Calculated properties

- monoclinic (P21/c) Hf0.5Zr0.5O2 with Ho on 12.5% of the cation sites and compensating vacancies on 3.12% of the O sites, stress-free, one quasi-random Hf14Zr14Ho4O62 cell: r2SCAN+rVV10 effective coordination number of O 3.4, mean bond length of O 2.140 Å
- lanthanum-doped Hf0.75Zr0.25O2, antipolar orthorhombic phase (Pbca), 6.25% of cation sites doped, 1.56% of oxygen sites vacant as compensation, 0 GPa, Hf23Zr7La2O63 quasirandom supercell, single configuration: r2SCAN+rVV10 effective coordination number of O 3.4, mean bond length of O 2.140 Å
- gadolinium-doped Hf0.75Zr0.25O2, antipolar orthorhombic phase (Pbca), 6.25% of cation sites doped, 1.56% of oxygen sites vacant as compensation, 0 GPa, Hf23Zr7Gd2O63 quasirandom supercell, single configuration: r2SCAN+rVV10 effective coordination number of O 3.4, mean bond length of O 2.136 Å
- antipolar orthorhombic (Pbca) Hf0.5Zr0.5O2 with Gd on 12.5% of the cation sites and compensating vacancies on 3.12% of the O sites, clamped to the polar phase's (111) plane at 0% biaxial strain, in its own lowest orientation, one quasi-random Hf14Zr14Gd4O62 cell: r2SCAN+rVV10 effective coordination number of O 3.4, mean bond length of O 2.145 Å
- Pca2₁ HfO2 with Sr on 3.12% and Ta on 6.25% of the cation sites, 0 GPa, Hf29Ta2SrO64 quasirandom supercell, single configuration: r2SCAN+rVV10 effective coordination number of O 3.4, mean bond length of O 2.125 Å
- Pca2₁ HfO2 with Sc on 6.25% and P on 6.25% of the cation sites, 0 GPa, Hf28Sc2P2O64 quasirandom supercell, single configuration: r2SCAN+rVV10 effective coordination number of O 3.0, mean bond length of O 2.046 Å
- P42/nmc tetragonal ZrO2 containing 3.12% aluminum and 3.12% vanadium on the metal sites, 0 GPa, Zr30AlVO64 quasirandom supercell, single configuration: r2SCAN+rVV10 effective coordination number of O 3.1, mean bond length of O 2.106 Å
- antipolar orthorhombic (Pbca) ZrO2 with La on 6.25% of the cation sites and Nb on 6.25% of the cation sites, clamped to the polar phase's (001) plane at 0% biaxial strain, in its own lowest orientation, one quasi-random Zr28La2Nb2O64 cell: r2SCAN+rVV10 effective coordination number of O 3.3, mean bond length of O 2.147 Å
- zinc blende Zn0.67Mg0.33O doped with In on 4.17% of cation sites, charge-compensated by cation vacancies on 2.08% of cation sites, 0 GPa, Zn29Mg16In2O48 quasirandom supercell, single configuration: r2SCAN+rVV10 effective coordination number of O 3.9, mean bond length of O 1.970 Å
- antipolar orthorhombic (Pbca) Hf0.75Zr0.25O2 with Sr on 3.12% of the cation sites and compensating vacancies on 1.56% of the O sites, stress-free, one quasi-random Hf23Zr8SrO63 cell: r2SCAN+rVV10 effective coordination number of O 3.4, mean bond length of O 2.133 Å
- O-deficient, Mg-doped monoclinic Hf0.75Zr0.25O2 (P21/c), 6.25% of cation sites holding Mg and 3.12% of O sites empty for charge neutrality, 0 GPa, Hf23Zr7Mg2O62 quasirandom supercell, single configuration: r2SCAN+rVV10 effective coordination number of O 3.4, mean bond length of O 2.123 Å
- La,Mo co-doped antipolar orthorhombic Pbca ZrO2 with 12.5% La and 6.25% Mo on the cation sites, 0 GPa, Zr26La4Mo2O64 quasirandom supercell, single configuration: r2SCAN+rVV10 effective coordination number of O 3.1, mean bond length of O 2.136 Å